crystal; symmetry; system; functional; volume change [%]
IrRhCu6; P-6m2; at p = 4 GPa; GGA-PBEsol; -1.900